Simulation summary

BaNi2Ga2(100) surface (I4/mmm, No. 139), d_slab = 6.2 Å | r2SCAN | surface energy: 0.9 J/m²
In5N2AsSb2(010) surface (Cm, No. 8), d_slab = 6.0 Å | r2SCAN | surface energy: 0.5 J/m²
WO3 (P2_12_12_1, No. 19), substitutional tantalum on the tungsten site, substituted fraction x = 1/8 | HSE06 (remark: doubtful: the cell isn't fully relaxed) | calculated widest gap near the Fermi level: 2.811 eV | calculated gap between filled and empty levels: 0.000 eV [experiment: undoped WO3 (P21/c): band gap = 2.7 eV (indirect)]
Sc3GeN2 (P6_3/mmc, No. 194), substitutional oxygen on the nitrogen site, substituted fraction x = 1/12 | MACE-MPA-0 (machine-learned potential) | substitution energy: -2.2 eV